Computed values

compound & symmetry & case & method & result \\
\hline
NbMo & Pm-3m & - & PBE & density of states within about 0.4 eV of the Fermi level 0.699 states/eV per atom; energy of mixing from Mo and Nb in the Im-3m structure -124.7 meV/atom \\
γ-TiAl & P4/mmm & 1 + 1 superlattice & LDA & density of states within about 0.4 eV of the Fermi level 0.884 states/eV per atom; Drude plasma energy (mean over directions) 4.916 eV; Drude plasma energy (in the basal plane) 5.087 eV; Drude plasma energy (along c) 4.555 eV; resistivity times mean free path, ρλ (mean over directions) 8.601 10⁻¹⁶ Ω m²; resistivity times mean free path, ρλ (in the basal plane) 7.997 10⁻¹⁶ Ω m² \\